DFT results

compound  functional  density of states within about 0.2 eV of the Fermi energy [states/eV per atom]  average Fermi velocity [10⁵ m/s]
AlB2-type ScB₂  revPBE  0.303  6.036